Calculated properties

According to DFT-PBEsol, CsVS₃(110) surface (No. 2) (9.9 Å film) has a surface energy σ of 0.22 J/m2. At the DFT-r2SCAN level, TiZrCoSi₂ (No. 22) shows a polycrystalline longitudinal elastic wave velocity v_l of 6.514 km s⁻¹, a transverse sound velocity v_t of the polycrystalline aggregate of 3.359 km s⁻¹ and a Debye characteristic temperature from elastic data of 450.4 K. At the optPBE-vdW level, LaCN₂Cl (No. 11) shows a Voigt–Reuss–Hill shear modulus of 36.00 GPa, an E_Hill of 93.50 GPa, a Voigt-Reuss-Hill Poisson ratio ν_VRH of 0.299, a polycrystalline longitudinal elastic wave velocity v_l of 5.359 km s⁻¹, a transverse sound velocity v_t of the polycrystalline aggregate of 2.872 km s⁻¹ and a Debye characteristic temperature from elastic data of 376.5 K. At the DFT-HSE06 level, KAuS₃(001) surface (No. 15) (13.8 Å film) shows a CBM depth below vacuum of 2.56 eV. According to BEEF-vdW, a neutral Mg monovacancy (V_Mg) (site 3 of 3) in Mg₅Ag₄Zn (No. 123) (40-atom cell, from the pure elements) (remark: doubtful: it includes the strain energy of another functional's geometry) has an energy of formation of 0.83 eV. At the HISS level, a (110) film of PtZnIn (about 11 Å thick, with Sn for the outermost In) shows a calculated electronic band gap of 0.00 eV. At the PET-OMAD-S+D3(BJ) (machine-learned potential) level, Ga₃NPAs (No. 44) shows a volume per atom of 17.1 Å3/atom. According to DFT-HSE06, MgPt₂Ga (No. 194) has an electronic density of states near the Fermi level (within about 0.2 eV) of 0.270 states/eV per atom. According to DFT-r2SCAN, Rh₄Co (No. 12) has an electronic density of states near the Fermi level (within about 0.4 eV) of 1.242 states/eV per atom, a spin polarization ratio near the Fermi energy of -10.13 % and a maximum spin magnetic moment on a single atom of 2.140 Bohr magnetons. According to DFT-HSE06, a neutral Sc-on-Y antisite defect (Sc_Y) (site 2 of 3) in Y₅Sc₃Sb₈ (No. 166) (32-atom cell, from the pure elements) (remark: doubtful: it includes the strain energy of another functional's geometry) has an energy of formation of 0.49 eV. According to HISS, the (110) surface of Fe3RhCo2 (P4/mmm) (8.1 Å film) (remark: doubtful: it includes the strain energy of another functional's geometry) has a surface energy σ of 2.36 J/m2. At the DFT (LDA) level, Pb on the Ga site (Pb_Ga) (site 1 of 4) in Ga₆P₅Sb (No. 8) (1 in 18) shows a calculated largest spacing between adjacent energy levels near the Fermi level of 0.417 eV and a calculated energy gap between occupied and unoccupied states of 0.000 eV. At the DFT-PBEsol level, lead diselenide (No. 205) shows a ΔE_f of -0.28 eV/atom. At the OFR2 level, a neutral Cu vacancy (next to 6 In and 3 Sc) in ScCuIn (P31m) (27-atom cell, from the pure elements) (remark: doubtful: it includes the strain energy of another functional's geometry) shows an energy of formation of 0.44 eV. At the PET-OMAD-S+D3(BJ) (machine-learned potential) level, W₂Se₃Te (No. 10) shows a ΔE_f of -0.43 eV/atom. According to DFT-PBEsol, the neutral Ni self-interstitial (Niᵢ) in NiCdF₆ (No. 148) (32-atom cell) has a total magnetic moment per cell of 4.002 Bohr magnetons and a maximum spin magnetic moment on a single atom of 1.535 Bohr magnetons. According to DFT-HSE06, NbNi₂Zn₃ (No. 123) has a calculated electronic band gap of 0.00 eV. At the DFT-PBEsol level, Mn on the Fe site (Mn_Fe) (next to 3 Fe and 5 Si) in Fe₁₁Si₅ (No. 221) (1 in 22) shows a unit-cell parameter a of 5.504 Å, a mean dopant–neighbour distance over the 8 closest atoms of 2.393 Å and a ΔV/V (per-atom volumes) of 0.112 %. According to rev-vdW-DF2, a neutral Se monovacancy (V_Se) (site 2 of 5) in Sb₂SnSe₅ (No. 1) (32-atom cell, from the pure elements) (remark: doubtful: it includes the strain energy of another functional's geometry) has an energy of formation of 0.85 eV. According to DFT-PBEsol, Sn on the Bi site (Sn_Bi) in Cs₂Rb₂HgBi₂ (No. 166) (1 in 8) has a calculated energy gap between occupied and unoccupied states of 0.000 eV. At the DFT-HSE06 level, a neutral Al monovacancy (V_Al) (site 1 of 2) in YInAl₂N₄ (No. 82) (40-atom cell) shows a mean outward displacement of first-shell atoms from the defect site of 0.283 Å and a greatest distance moved by any host atom of 0.323 Å. At the PET-OMAD-S+D3(BJ) (machine-learned potential) level, InAl₄As₄Sb (No. 160) shows a ΔE_f of -0.22 eV/atom. According to DFT-HSE06, a neutral P-on-Ga antisite defect (P_Ga) (site 1 of 4) in InGa₃P₃As (No. 8) (32-atom cell) (remark: doubtful) has a calculated largest spacing between adjacent energy levels near the Fermi level of 0.820 eV. According to DFT (LDA), a neutral Nb-on-Sn antisite defect (Nb_Sn) (site 2 of 2) in NbMoSn₂S₈ (No. 25) (24-atom cell, from the pure elements) (remark: doubtful: it includes the strain energy of another functional's geometry) has an energy of formation of -2.46 eV. At the DFT-PBEsol level, Mn₃Ir₃Co₃Pb₂Si (No. 44) shows an electronic density of states near the Fermi level (within about 0.4 eV) of 0.525 states/eV per atom, a spin polarization ratio near the Fermi energy of 17.09 %, a Voigt–Reuss–Hill shear modulus of 50.75 GPa, an E_Hill of 140.1 GPa, a highest Γ-point phonon frequency of the simulation cell of 344.6 cm^-1 and a maximum spin magnetic moment on a single atom of 3.484 Bohr magnetons. According to DFT (LDA), Pb on the Lu site (Pb_Lu) in M-fergusonite lutetium orthoniobate (1 in 4) has a calculated largest spacing between adjacent energy levels near the Fermi level of 2.118 eV and a calculated energy gap between occupied and unoccupied states of 0.000 eV. At the HSEsol level, the (11-20) surface of SrZn2 (P63/mmc) (8.7 Å film) shows an electronic density of states near the Fermi level (within about 0.2 eV) of 0.476 states/eV per atom. At the DFT-r2SCAN level, elpasolite Rb₂NaNiF₆ (remark: doubtful: the cells may differ in a second way, such as a distortion that only some of them made, so their differences needn't come from the stated change) shows an electronic density of states near the Fermi level (within about 0.4 eV) of 0.582 states/eV per atom and a spin polarization ratio near the Fermi energy of -42.95 %. At the DFT-PBEsol level, Ta11NbSe48I4 (P2) shows a m_e* of 0.93 m_e. At the DFT-HSE06 level, Ag₂AsOF₅ (No. 44) shows a unit-cell parameter a of 6.358 Å, a unit cell dimension b of 7.854 Å and a lattice parameter c of 6.505 Å. According to PBEsol+DMFT, a neutral Cr monovacancy (V_Cr) in Ta₂CrC₃ (No. 164) (48-atom cell) has a max. long-lived d moment (PM state) of 1.680 Bohr magnetons and a largest unscreened (instantaneous) d-shell local moment of 2.426 Bohr magnetons. According to DFT-PBEsol, I on the Te site (I_Te) (next to 1 Al and 2 In) in AgIn₄AlTe₈ (No. 111) (12.5% I) has a calculated energy gap between occupied and unoccupied states of 0.000 eV.